Relaxed structures from a DFT study of the reaction MoCl4* → MoCl3* + Cl* (further dissociation; following MoCl5 → MoCl4* + Cl*; the grafted Mo is bonded to four Ta of the surface) on bare Ta(110)

They can include metastable forms and reference structures, such as a clean host or a free molecule. Learned potentials proposed many of the starting structures, and made any amorphous part.

A slab (Cl5MoTa64), relaxed in r2SCAN+rVV10 with the first 32 atoms held:
70
Lattice="11.4097 0 0 -3.8032 10.7572 0 0 0 22.5" pbc="T T F"
Ta 0.951 1.345 6
Ta 3.803 1.345 6
Ta 6.656 1.345 6
Ta 9.508 1.345 6
Ta 0 4.034 6
Ta 2.852 4.034 6
Ta 5.705 4.034 6
Ta 8.557 4.034 6
Ta -0.951 6.723 6
Ta 1.902 6.723 6
Ta 4.754 6.723 6
Ta 7.606 6.723 6
Ta -1.902 9.412 6
Ta 0.951 9.412 6
Ta 3.803 9.412 6
Ta 6.656 9.412 6
Ta 0 0 8.329
Ta 2.852 0 8.329
Ta 5.705 0 8.329
Ta 8.557 0 8.329
Ta -0.951 2.689 8.329
Ta 1.902 2.689 8.329
Ta 4.754 2.689 8.329
Ta 7.606 2.689 8.329
Ta -1.902 5.379 8.329
Ta 0.951 5.379 8.329
Ta 3.803 5.379 8.329
Ta 6.656 5.379 8.329
Ta -2.852 8.068 8.329
Ta 0 8.068 8.329
Ta 2.852 8.068 8.329
Ta 5.705 8.068 8.329
Ta 0.959 1.345 10.629
Ta 9.525 1.353 10.611
Ta -0.011 4.023 10.625
Ta 2.828 3.975 10.598
Ta 8.575 4.033 10.642
Ta -0.957 6.716 10.637
Ta 1.889 6.713 10.644
Ta 4.796 6.776 10.622
Ta -1.902 9.411 10.635
Ta 6.651 9.404 10.645
Ta 6.665 1.329 10.68
Ta 3.813 1.356 10.666
Ta 5.72 4.024 10.675
Ta 7.605 6.708 10.662
Ta 0.95 9.421 10.653
Ta 3.801 9.424 10.672
Ta 3.78 5.386 12.708
Ta 2.872 0.012 12.863
Ta 8.661 0.041 12.92
Ta 7.738 2.65 12.869
Ta -0.893 2.651 12.892
Ta -1.856 5.346 12.883
Ta 0.857 5.382 12.927
Ta 8.553 8.05 12.858
Ta -0.074 8.115 12.858
Ta -3.788 10.738 12.87
Ta 1.917 10.705 12.93
Ta 1.875 2.698 12.963
Ta 4.785 2.656 13.043
Ta 2.741 8.062 12.967
Ta 5.736 8.08 13.002
Ta 6.679 5.377 13.056
Cl 3.659 9.589 14.78
Mo 4.452 4.878 14.909
Cl 2.311 6.302 14.941
Cl 6.462 3.458 14.953
Cl 3.213 2.741 15.17
Cl 6.057 6.759 15.215

A slab (Cl5MoTa64), relaxed in r2SCAN+rVV10 with the first 32 atoms held:
70
Lattice="11.4097 0 0 -3.8032 10.7572 0 0 0 22.5" pbc="T T F"
Ta 0.951 1.345 6
Ta 3.803 1.345 6
Ta 6.656 1.345 6
Ta 9.508 1.345 6
Ta 0 4.034 6
Ta 2.852 4.034 6
Ta 5.705 4.034 6
Ta 8.557 4.034 6
Ta -0.951 6.723 6
Ta 1.902 6.723 6
Ta 4.754 6.723 6
Ta 7.606 6.723 6
Ta -1.902 9.412 6
Ta 0.951 9.412 6
Ta 3.803 9.412 6
Ta 6.656 9.412 6
Ta 0 0 8.329
Ta 2.852 0 8.329
Ta 5.705 0 8.329
Ta 8.557 0 8.329
Ta -0.951 2.689 8.329
Ta 1.902 2.689 8.329
Ta 4.754 2.689 8.329
Ta 7.606 2.689 8.329
Ta -1.902 5.379 8.329
Ta 0.951 5.379 8.329
Ta 3.803 5.379 8.329
Ta 6.656 5.379 8.329
Ta -2.852 8.068 8.329
Ta 0 8.068 8.329
Ta 2.852 8.068 8.329
Ta 5.705 8.068 8.329
Ta 0.935 1.348 10.633
Ta 6.657 1.349 10.581
Ta 0.007 4.036 10.616
Ta 5.703 4.053 10.636
Ta 8.565 4.066 10.617
Ta -0.96 6.707 10.595
Ta 4.765 6.724 10.623
Ta 7.604 6.725 10.631
Ta -1.908 9.41 10.635
Ta 6.647 9.413 10.641
Ta 3.798 1.339 10.674
Ta 9.506 1.344 10.677
Ta 2.861 4.025 10.679
Ta 1.905 6.723 10.695
Ta 0.948 9.398 10.667
Ta 3.793 9.404 10.686
Ta 7.606 2.772 12.843
Ta -3.757 10.723 12.838
Ta 5.73 0.071 12.922
Ta -0.879 2.736 12.923
Ta 1.824 2.662 12.891
Ta -1.899 5.413 12.873
Ta 3.854 5.428 12.888
Ta 6.65 5.382 12.905
Ta -0.111 8.004 12.892
Ta 5.775 7.999 12.917
Ta 8.552 8.056 12.879
Ta -1.019 10.742 12.873
Ta 4.731 2.763 13.041
Ta 0.88 5.356 12.955
Ta 4.711 10.736 13.032
Ta 2.848 8.077 13.079
Cl 0.976 9.323 14.736
Mo 6.49 1.726 14.804
Cl 2.401 6.162 14.833
Cl 8.996 1.677 14.868
Cl 4.507 8.921 14.891
Cl 4.294 2.414 15.519

A slab (Cl5MoTa64), relaxed in r2SCAN+rVV10 with the first 32 atoms held:
70
Lattice="11.4097 0 0 -3.8032 10.7572 0 0 0 22.5" pbc="T T F"
Ta 0.951 1.345 6
Ta 3.803 1.345 6
Ta 6.656 1.345 6
Ta 9.508 1.345 6
Ta 0 4.034 6
Ta 2.852 4.034 6
Ta 5.705 4.034 6
Ta 8.557 4.034 6
Ta -0.951 6.723 6
Ta 1.902 6.723 6
Ta 4.754 6.723 6
Ta 7.606 6.723 6
Ta -1.902 9.412 6
Ta 0.951 9.412 6
Ta 3.803 9.412 6
Ta 6.656 9.412 6
Ta 0 0 8.329
Ta 2.852 0 8.329
Ta 5.705 0 8.329
Ta 8.557 0 8.329
Ta -0.951 2.689 8.329
Ta 1.902 2.689 8.329
Ta 4.754 2.689 8.329
Ta 7.606 2.689 8.329
Ta -1.902 5.379 8.329
Ta 0.951 5.379 8.329
Ta 3.803 5.379 8.329
Ta 6.656 5.379 8.329
Ta -2.852 8.068 8.329
Ta 0 8.068 8.329
Ta 2.852 8.068 8.329
Ta 5.705 8.068 8.329
Ta 0.939 1.34 10.624
Ta 3.794 1.338 10.623
Ta 0 4.031 10.639
Ta 5.711 4.03 10.637
Ta -0.945 6.736 10.63
Ta 7.61 6.734 10.623
Ta -1.912 9.42 10.602
Ta 0.941 9.403 10.63
Ta 3.806 9.414 10.639
Ta 6.656 9.426 10.625
Ta 6.657 1.328 10.661
Ta 9.502 1.349 10.654
Ta 2.837 4.032 10.657
Ta 8.574 4.038 10.66
Ta 1.914 6.715 10.704
Ta 4.75 6.739 10.657
Ta -2.847 8.13 12.845
Ta -1.007 10.732 12.846
Ta 11.396 0.01 12.891
Ta 4.704 2.606 12.902
Ta -0.881 2.661 12.899
Ta 1.844 2.67 12.919
Ta -1.849 5.412 12.893
Ta 6.718 5.453 12.902
Ta -0.048 8.101 12.911
Ta 5.704 8.128 12.919
Ta 1.887 10.697 12.893
Ta 4.804 10.7 12.898
Ta 7.622 2.679 12.987
Ta 3.871 5.331 12.971
Ta 0.876 5.362 12.966
Ta 2.844 8.144 12.965
Mo 5.716 4.026 14.826
Cl 1.423 7.063 14.809
Cl 6.255 1.564 14.909
Cl 3.211 3.711 14.933
Cl 8.217 4.342 14.909
Cl 5.179 6.492 14.934

A slab (Cl5MoTa64), relaxed in r2SCAN+rVV10 with the first 32 atoms held:
70
Lattice="11.4097 0 0 -3.8032 10.7572 0 0 0 22.5" pbc="T T F"
Ta 0.951 1.345 6
Ta 3.803 1.345 6
Ta 6.656 1.345 6
Ta 9.508 1.345 6
Ta 0 4.034 6
Ta 2.852 4.034 6
Ta 5.705 4.034 6
Ta 8.557 4.034 6
Ta -0.951 6.723 6
Ta 1.902 6.723 6
Ta 4.754 6.723 6
Ta 7.606 6.723 6
Ta -1.902 9.412 6
Ta 0.951 9.412 6
Ta 3.803 9.412 6
Ta 6.656 9.412 6
Ta 0 0 8.329
Ta 2.852 0 8.329
Ta 5.705 0 8.329
Ta 8.557 0 8.329
Ta -0.951 2.689 8.329
Ta 1.902 2.689 8.329
Ta 4.754 2.689 8.329
Ta 7.606 2.689 8.329
Ta -1.902 5.379 8.329
Ta 0.951 5.379 8.329
Ta 3.803 5.379 8.329
Ta 6.656 5.379 8.329
Ta -2.852 8.068 8.329
Ta 0 8.068 8.329
Ta 2.852 8.068 8.329
Ta 5.705 8.068 8.329
Ta 0.954 1.342 10.621
Ta 3.779 1.318 10.602
Ta 9.529 1.33 10.644
Ta 0.016 4.046 10.648
Ta 5.712 4.029 10.563
Ta -0.967 6.733 10.635
Ta 7.624 6.755 10.601
Ta -1.912 9.42 10.611
Ta 0.936 9.425 10.635
Ta 3.797 9.393 10.648
Ta 6.659 9.41 10.621
Ta 6.662 1.334 10.689
Ta 2.854 4.042 10.687
Ta 8.569 4.032 10.689
Ta 1.889 6.732 10.716
Ta 4.747 6.719 10.686
Ta 4.724 2.619 12.763
Ta 6.712 5.431 12.763
Ta 2.82 0.017 12.898
Ta -0.808 2.594 12.861
Ta -1.884 5.402 12.944
Ta 8.531 8.094 12.898
Ta -0.148 8.173 12.868
Ta -3.755 10.723 12.892
Ta 1.885 10.734 12.944
Ta 4.891 10.654 12.861
Ta 1.872 2.662 12.96
Ta 0.877 5.427 12.994
Ta 2.783 8.122 12.994
Ta 5.72 8.106 12.96
Ta 7.592 2.7 13.065
Ta 3.872 5.331 13.056
Mo 5.765 3.992 14.547
Cl 7.301 0.728 14.807
Cl 9.354 3.631 14.806
Cl 1.114 7.281 14.806
Cl 2.208 4.274 14.862
Cl 4.313 7.252 14.863
